Crystal	System	Method	Remark	Distance from Hf to its nearest bonded O neighbour [Å]	Distance from Hf to its farthest bonded O neighbor [Å]	Bonded Hf–N distance [Å]	Hf(surface)-O(adsorbate) bond distance [Å]
aminated (001)-oriented monoclinic HfO2 with surface densities of 3.8 nm⁻² for bridging NH2 and 3.8 nm⁻² for bridging OH	surface Hf atom (bonded to 5 O and N, and to O of the adsorbate; 1.3 Å below the adsorbate-free surface's top heavy atom) beside reacted W(CO)6 (turned into C6H2NO6W (with NH2 from the slab, on Hf)), coverage 0.95 × 10¹⁴ cm⁻²	r2SCAN+rVV10	the surface is metastable, as it has a lower form; other products may be lower	1.99	2.24	2.20	2.57